Calculated properties

SevenNet-0+D3(BJ) (machine-learned potential) run on Sc4InAl2N7 (R-3m) finished: bulk modulus = 242 GPa
GGA-PBEsol run on double perovskite Ba2CdWO6 finished: bulk modulus = 134 GPa
CHGNet 0.3.0 (machine-learned potential) run on Mg2Cu (Fm-3m), on the lattice of Mg2Ni finished: bulk modulus = 59 GPa
MACE-MPA-0 (machine-learned potential) run on LiCd2GaTe4 (I-4) finished: bulk modulus = 29 GPa
HISS run on Pt5InGe (P4/mmm) finished: bulk modulus = 222 GPa
GGA-PBEsol run on SrSnSe2 (Pmc21) finished: bulk modulus = 38 GPa
MACE-MPA-0 (machine-learned potential) run on Zn2V2Se3S3 (Pm) finished: bulk modulus = 34 GPa
HSE06 hybrid DFT run on NbMoAl6 (P4/mmm) finished: bulk modulus = 144 GPa
r2SCAN meta-GGA run on Ag2In3Bi (Fmm2) finished: bulk modulus = 57 GPa
PET-MAD-S 1.6 (machine-learned potential) run on Cu2CdSnS2Se2 (Pc) finished: bulk modulus = 63 GPa
PET-OMat-S (machine-learned potential) run on Sc5HfLi4 (P4/mmm) finished: bulk modulus = 37 GPa
GGA-PBEsol run on TaCu2 (I4/mmm) finished: bulk modulus = 184 GPa